DFT results

| compound | space group | functional | lowest Γ-point phonon frequency excluding acoustic modes (imaginary reported as negative) [cm⁻¹] |
|---|---|---|---|
| Au4PbSiP4 | Amm2 | PET-OMat-S (machine-learned potential) | -39.46 |